Computed values

a mean-field microkinetic model on RPBE//rev-vdW-DF2 (worse than guessing on published processes) predicts that the three-pulse thermal ALD process for MoSi2 with MoO2Cl2 first, SiCl4 second and H2 third on Si-terminated tetragonal MoSi2(112) (doses: 10 Pa for 2 s then 100 Pa for 10 s then 100 Pa for 10 s, with 5 s purges) (remark: this model missed its lab check; some by-products' volatility is assumed; saturation is unsure, as dense layers rebuild the surface; no growth of MoSi2, with solid SiO2 favoured; that may be false, as this functional puts deposition too far uphill; not yet steady) has a net Mo gain per ALD cycle at a substrate temperature of 100 °C of 0.00 atoms/nm², a net Si gain per ALD cycle at a substrate temperature of 100 °C of 0.00 atoms/nm², a net Mo gain per ALD cycle at a substrate temperature of 200 °C of 0.00 atoms/nm², a net Si gain per ALD cycle at a substrate temperature of 200 °C of 0.00 atoms/nm², a net Mo gain per ALD cycle at a substrate temperature of 400 °C of 0.00 atoms/nm² and a net Si gain per ALD cycle at a substrate temperature of 400 °C of -0.010 atoms/nm².
ωB97M-V//ωB97X-D3(BJ) predicts that I atom elimination from SnI3 upon gas-phase electron capture to leave the SnI2⁻ anion (remark: not checked against measurements) has a thermochemical onset at 0 K of -0.99 eV.
LAK on r²SCAN geometries predicts that an O atom (bonded to 3 In and 1 Ga; 3.09 Å from the defect) at interstitial H (charge +1; as a hydroxyl; nearest metals In at 2.6 Å, In at 2.7 Å, In at 2.7 Å, Zn at 2.8 Å and Ga at 3.2 Å) in amorphous In-Ga-Zn oxide (In:Ga:Zn = 2:1:1) (remark: such values missed their lab check; a learned potential made the glass) has a ¹⁷O QCC (C_Q) of 3.36 MHz.
TASK gives interstitial H near the interface of HfO2/SiO2 on Si0.75Ge0.25(001) strained to Si (6.6 Å into the Si0.75Ge0.25 from interface 4, the lower (001) face of Si0.75Ge0.25 against SiO2, bonded to 2 Si at charge +1, bonded to 1 Si at charge -1) (remark: one site in one model; the same calculation in HSE06 missed its lab check) an effective correlation energy U for defect charge q = 0 of -0.16 eV.
r²SCAN+rVV10//rev-vdW-DF2 gives the surface reaction CH3CH2C* → CH3CHC* + H* on the Al-terminated γ-TiAl(110) surface (remark: the same calculation in rev-vdW-DF2 missed its lab check; the slab's lower magnetic state isn't used) an energy barrier for the surface reaction from the adsorbed initial state of 0.97 eV.
rev-vdW-DF2//r²SCAN+rVV10 gives the etch reaction CuCl2(s) + 2 pyridine(g) → CuCl2(py)2(g) (py = pyridine) of bulk CuCl2 [C2/m] (remark: only r2SCAN+rVV10 has a lab check's verdict) a net reaction energy per atom removed of -0.42 eV.
optB88-vdW//rev-vdW-DF2 predicts that HN(CH3)2* -> N(CH3)2* + H* on δ-Ni2Si(100) with Ni termination, in the b < a < c setting (remark: not checked against measurements) has a reaction energy with each species adsorbed separately of 0.35 eV.
PBE0-D3(BJ)//ωB97X-D3(BJ) gives the gas-phase dissociative electron attachment e⁻ + MoCl4(OiPr) → MoCl4⁻ + OiPr (remark: not checked against measurements) a thermochemical onset at 0 K of -0.37 eV.
DD-RSH-CAM predicts that germanium incorporated on the zinc sublattice (Ge(Zn)) in zinc telluride (ZnTe) [F-43m, No. 216] (remark: a charge may not be stable; spin-orbit coupling matters here, and is left out) has a charge-state transition level (0/-2) referenced to the VBM of 2.54 eV and a charge-state transition level (0/-2) under the CBM of 0.27 eV.
r²SCAN + T-matrix and Boltzmann transport predicts that beryllium incorporated on the boron sublattice (Be(B)) in zinc blende boron monophosphide [F-43m, No. 216] (charge -1, no free-carrier scattering, 1e20 defects/cm³) (remark: this method missed its lab check on dopants that give free carriers) has a lattice thermal conductivity at room temperature with defect scattering from the mass difference only of 471 W/m·K and a lattice thermal conductivity κL at room temperature including only the force-constant perturbation of the defect of 342 W/m·K.
optB88-vdW//rev-vdW-DF2 predicts that CHCO(a) → CHC(a) + O(a) on the Rh(111) facet (remark: the same calculation in rev-vdW-DF2 missed its lab check) has an energy barrier for the surface reaction from the adsorbed initial state of 1.88 eV.
r²SCAN+rVV10 gives the etch step (*N)2(*NH)SiF + CHF3(g) → (*N)2SiF2 + *NH(CHF2) (CHF3 breaking the Si-N back bond (to *NH)) on β-Si3N4(0001) surface with 6.0 NH2 and 6.0 NH groups per nm² (1.50 nm² cell) a length of the Si–F bond formed in the reaction, in the product geometry of 1.72 Å and a length of the N–C bond formed in the reaction, in the product geometry of 1.28 Å.
r²SCAN predicts that an H atom (neighbours Ga at 1.58 Å (which has 2 O), Zn at 1.69 Å (3 O); nearest O at 2.22 and 2.42 Å) at an O vacancy holding one H (charge -1; as H on metal; the missing O was bonded to 2 Ga and 1 Zn; nearest metals Ga at 1.3 Å, Ga at 2.0 Å, Zn at 2.1 Å, Ga at 3.1 Å and Ga at 3.3 Å) in gallium zinc oxide (amorphous, 2 Ga per 1 Zn) (remark: such values missed their lab check, which had only other elements; a learned potential made the glass; metals trap two of the electrons, and in HSE06 such forms are almost never as stable as charge +1) has a ²H quadrupole coupling constant C_Q of 0.091 MHz and an asymmetry ηQ of the quadrupole coupling tensor of 0.24.
HSE06 on r²SCAN geometries gives an In atom (neighbours O at 2.07, 2.14, 2.15, 2.18 and 2.28 Å; H at 2.30 Å; nearest metal Zn at 2.97 Å; 2.3 Å from the defect) at an O vacancy holding two H (charge +1; as two H on metals; the missing O was bonded to 1 In and 3 Zn; nearest metals Zn at 1.9 Å, Zn at 2.1 Å, Zn at 2.2 Å, In at 2.4 Å and Zn at 3.0 Å) in indium zinc oxide (amorphous, 1 In per 3 Zn) (remark: a learned potential made the glass; the structure isn't a minimum in HSE06; this method's Ga and In couplings were 30 to 70% too small in two measured radicals; the isotropic part lacks core polarization; this form is never the stable one in HSE06) a Fermi contact term for ¹¹⁵In of -32.9 MHz, a ¹¹⁵In HFCC (smallest-magnitude principal component) of -27.3 MHz, a principal ¹¹⁵In hyperfine coupling constant of intermediate magnitude of -35.4 MHz and a ¹¹⁵In A-tensor principal value (largest by absolute value) of -36.0 MHz.
r²SCAN gives an H atom (neighbours Ga at 1.55 Å (which has 4 O); nearest O at 2.61 and 2.65 Å) at an O vacancy holding one H (charge 0; as H on metal; the missing O was bonded to 3 Ga; nearest metals Ga at 1.7 Å, Ga at 1.9 Å, Ga at 2.5 Å, Ga at 3.3 Å and Ga at 3.3 Å) in amorphous form of Ga2O3 (remark: a learned potential made the glass; this form is never the stable one in HSE06) a s-channel spin population in the atom's projector augmented-wave sphere of 0.029 electrons.
transition-state theory on HSE06-D3(BJ)//r²SCAN+rVV10 predicts that the reaction PH3(g) → PH2* + H* (dissociative adsorption) at the two atoms of one dimer (bare Ge and bare Ge) on otherwise hydrogen-terminated Si(001) 2x1 surface (2.36 nm² cell) (remark: r2SCAN+rVV10 missed its lab check on barriers) has a log10 of the rate in s⁻¹ per unoccupied site for gas-phase reactant at 1 Torr crossing the barrier at 400 °C of 4.0, a log10 of the rate in s⁻¹ per unoccupied site for gas-phase reactant at 1 Torr crossing the barrier at 600 °C of 3.6, a log10 of the rate in s⁻¹ per unoccupied site for gas-phase reactant at 1 Torr crossing the barrier at 800 °C of 3.5, a log10 of the rate in s⁻¹ per unoccupied site for gas-phase reactant at 1 Torr crossing the barrier at 1000 °C of 3.4, a log k (base 10, s⁻¹) referenced to the adsorbed state, T = 400 °C of 6.6 and a log k (base 10, s⁻¹) referenced to the adsorbed state, T = 600 °C of 7.9.